Computed values

polar orthorhombic (Pca21) HfO2 with Ti on 6.25% of the cation sites, (001) film at 0% biaxial strain, one quasi-random Hf30Ti2O64 cell, single domain, axis 1 the long one and 3 along the polarization as counted from fluorite by DFT-r2SCAN (remark: not checked against measurements) => elastic constant C11 326 GPa, elastic constant C22 400 GPa, elastic constant C33 397 GPa, elastic constant C23 120 GPa, elastic constant C13 82 GPa, elastic constant C12 116 GPa
InGaZnO4 in a low-density amorphous state at 5.24 g/cm³, O atom (bonded to 3 In and 1 Zn; 2.71 Å from the defect) at an O vacancy holding one H (charge -1; as H on metal; the missing O was bonded to 2 In and 2 Zn; nearest metals In at 1.5 Å, In at 2.1 Å, Zn at 2.5 Å, Zn at 2.6 Å and Ga at 3.9 Å) by DFT-r2SCAN (remark: not checked against measurements; a learned potential made the glass; metals trap two of the electrons, and in HSE06 such forms are almost never as stable as charge +1; without the cell's charged background, about 0.2 eV higher per unit of positive charge; with the core hole its sign may differ) => initial-state O 1s binding-energy shift (relative to its element's mean in the defect-free film) 0.52 eV, initial-state O 1s binding-energy shift (relative to the same atom without the defect) 0.00 eV
amorphous HfO2 with 6.7 OH per nm², C atom (bonded to 2 H, N and C; one of 3 alike) of intact adsorbed NEt3, coverage 0.84 per nm² by r2SCAN+rVV10 (remark: one small patch, and a learned potential made the glass) => bond length C-H 1.09 Å, bond length C-N 1.48 Å, bond length C-C 1.52 Å, height above the adsorbate-free surface's top heavy atom -0.9 Å
Si(001)-(2×1):H surface (termination intact outside the sites involved), band of the bend of SiH bonded to Ge and two Si (2 modes per cell) at the reacting site after the step Si2H6(g) → Si2H5* + H* (at the two atoms of one dimer (bare Si and bare Ge)), 2.4 nm² cell by r2SCAN+rVV10 (remark: the product may have lower forms) => harmonic wavenumber (intensity-weighted mean) 620 cm-1, harmonic wavenumber with D in place of H 460 cm-1